Relaxed structures from a DFT study of these cases:
- a layer of atomic N on the stepped Ir(211) surface; 9.6 N atoms/nm²
- subsurface interstitial N under the stepped Ir(211) surface
- inward diffusion of N at the stepped Ir(211) surface
- outward diffusion of N at the stepped Ir(211) surface
- the transition state for diffusion of N into the stepped Ir(211) surface

They can include metastable forms, forms that only their symmetry keeps from distorting, and reference structures, such as a clean host or a free molecule. Many lattices were held, and may come from another functional. Learned potentials proposed many of the starting structures, and made any amorphous part.

A slab (56 Ir and 7 N atoms), relaxed in rev-vdW-DF2 with the first 16 atoms held:
63
Lattice="8.6346 0 0 -1.7269 8.4602 0 0 0 23.7" pbc="T T F"
Ir 4.317 1.762 5.5
Ir 6.044 3.878 5.5
Ir -0.864 5.993 5.5
Ir 0.864 8.108 5.5
Ir 6.908 1.41 6.288
Ir 0 3.525 6.288
Ir 1.727 5.64 6.288
Ir 3.454 7.755 6.288
Ir 0.864 1.058 7.076
Ir 2.59 3.173 7.076
Ir 4.317 5.288 7.076
Ir 6.044 7.403 7.076
Ir 3.454 0.705 7.865
Ir 5.181 2.82 7.865
Ir 6.908 4.935 7.865
Ir 0 7.05 7.865
Ir 6.064 0.339 8.628
Ir 7.793 2.45 8.619
Ir 0.885 4.562 8.618
Ir 2.61 6.681 8.641
Ir 1.742 2.111 9.423
Ir 3.475 4.216 9.424
Ir 5.196 6.33 9.425
Ir -1.716 8.45 9.424
Ir 4.321 1.755 10.21
Ir 6.049 3.873 10.214
Ir -0.857 5.99 10.199
Ir 0.867 8.106 10.202
Ir 6.917 1.409 10.977
Ir 0.011 3.517 10.973
Ir 1.727 5.63 10.958
Ir 3.452 7.759 10.962
Ir 0.869 1.06 11.76
Ir 2.587 3.172 11.792
Ir 4.323 5.286 11.791
Ir 6.039 7.397 11.773
Ir 5.192 2.803 12.535
Ir 6.936 4.927 12.517
Ir 0.012 7.05 12.54
Ir 3.471 0.716 12.603
Ir 6.049 0.347 13.32
Ir 0.854 4.574 13.349
Ir 2.61 6.66 13.313
Ir 7.802 2.441 13.363
Ir 1.717 2.077 14.138
Ir -1.714 8.451 14.087
Ir 3.408 4.243 14.174
Ir 5.153 6.383 14.192
Ir -0.848 6.008 14.875
Ir 0.788 8.099 14.916
Ir 4.32 1.761 14.987
Ir 6.067 3.878 14.981
N 7.503 2.602 15.364
Ir 3.413 7.691 15.67
N 4.277 3.53 15.82
Ir 1.607 5.486 15.759
N 6.156 5.696 15.819
Ir 7.278 0.774 16.216
Ir 0.582 2.551 16.441
N 5.355 0.956 16.526
N 1.624 7.286 16.474
N 1.464 4.072 16.921
N 0.069 0.99 17.403

A slab (56 Ir and 7 N atoms), relaxed in rev-vdW-DF2 with the first 16 atoms held:
63
Lattice="8.6346 0 0 -1.7269 8.4602 0 0 0 23.7" pbc="T T F"
Ir 4.317 1.762 5.5
Ir 6.044 3.878 5.5
Ir -0.864 5.993 5.5
Ir 0.864 8.108 5.5
Ir 6.908 1.41 6.288
Ir 0 3.525 6.288
Ir 1.727 5.64 6.288
Ir 3.454 7.755 6.288
Ir 0.864 1.058 7.076
Ir 2.59 3.173 7.076
Ir 4.317 5.288 7.076
Ir 6.044 7.403 7.076
Ir 3.454 0.705 7.865
Ir 5.181 2.82 7.865
Ir 6.908 4.935 7.865
Ir 0 7.05 7.865
Ir 6.064 0.341 8.633
Ir 7.789 2.448 8.632
Ir 0.89 4.567 8.611
Ir 2.613 6.686 8.63
Ir 1.744 2.105 9.43
Ir 3.472 4.217 9.425
Ir 5.195 6.33 9.421
Ir -1.717 8.445 9.408
Ir 4.328 1.764 10.221
Ir 6.047 3.886 10.224
Ir -0.854 6.003 10.194
Ir 0.874 8.116 10.194
Ir 0.031 3.555 10.936
Ir 6.916 1.423 10.984
Ir 1.73 5.643 10.962
Ir 3.44 7.749 10.956
Ir 0.876 1.067 11.741
Ir 2.603 3.185 11.796
Ir 4.319 5.281 11.798
Ir 6.028 7.343 11.75
Ir 6.948 4.944 12.511
Ir 0.015 7.061 12.541
Ir 3.457 0.735 12.606
Ir 5.211 2.844 12.596
N 7.747 1.428 12.897
Ir 6.02 0.316 13.336
Ir 0.883 4.614 13.322
Ir 2.608 6.669 13.312
Ir 7.68 2.973 14.037
Ir 6.904 8.452 14.105
Ir 1.665 2.121 14.178
Ir 3.385 4.249 14.209
Ir 5.136 6.363 14.268
Ir -0.897 6 14.867
Ir 0.72 8.14 14.907
Ir 4.23 1.782 15.009
Ir 5.876 4.02 15.577
Ir 3.338 7.723 15.669
Ir 1.611 5.543 15.786
N 4.048 3.494 15.94
Ir 6.876 1.278 15.977
N 6.142 5.877 15.968
Ir 0.344 2.967 16.325
N 1.53 7.35 16.479
N 5.096 0.963 16.643
N -0.29 1.425 17.12
N 1.449 4.231 17.062

A slab (56 Ir and 7 N atoms), relaxed in rev-vdW-DF2 with the first 16 atoms held:
63
Lattice="8.6346 0 0 -1.7269 8.4602 0 0 0 23.7" pbc="T T F"
Ir 4.317 1.762 5.5
Ir 6.044 3.878 5.5
Ir -0.864 5.993 5.5
Ir 0.864 8.108 5.5
Ir 6.908 1.41 6.288
Ir 0 3.525 6.288
Ir 1.727 5.64 6.288
Ir 3.454 7.755 6.288
Ir 0.864 1.058 7.076
Ir 2.59 3.173 7.076
Ir 4.317 5.288 7.076
Ir 6.044 7.403 7.076
Ir 3.454 0.705 7.865
Ir 5.181 2.82 7.865
Ir 6.908 4.935 7.865
Ir 0 7.05 7.865
Ir 6.064 0.339 8.635
Ir 7.794 2.454 8.626
Ir 0.885 4.566 8.616
Ir 2.607 6.679 8.623
Ir 1.736 2.11 9.426
Ir 3.473 4.218 9.425
Ir 5.196 6.333 9.419
Ir -1.719 8.453 9.43
Ir 4.321 1.761 10.214
Ir 6.045 3.874 10.21
Ir -0.856 5.997 10.198
Ir 0.873 8.104 10.193
Ir 6.907 1.414 10.974
Ir 0.01 3.526 10.976
Ir 1.744 5.624 10.955
Ir 3.455 7.756 10.956
Ir 0.869 1.054 11.748
Ir 2.592 3.168 11.778
Ir 4.331 5.292 11.787
Ir 6.042 7.396 11.765
Ir 6.931 4.928 12.521
Ir 0.033 7.03 12.514
Ir 3.456 0.719 12.595
Ir 5.186 2.826 12.554
Ir 5.968 0.305 13.345
Ir 2.631 6.673 13.312
Ir 7.789 2.594 13.387
Ir 0.881 4.573 13.356
Ir 1.703 2.087 14.135
Ir -1.605 8.354 14.135
Ir 3.409 4.262 14.164
Ir 5.144 6.373 14.262
N 7.315 1.091 14.566
Ir -0.86 5.983 14.897
Ir 0.783 8.113 14.899
Ir 4.204 1.779 15.049
Ir 6.028 3.885 15.076
Ir 3.355 7.787 15.748
N 4.199 3.586 15.831
Ir 1.674 5.558 15.784
N 6.14 5.71 15.878
Ir 0.195 3.276 15.961
Ir 6.706 1.516 16.351
N 1.563 7.353 16.513
N 4.912 1.033 16.796
N 1.493 4.18 16.973
N 8.185 2.064 17.28
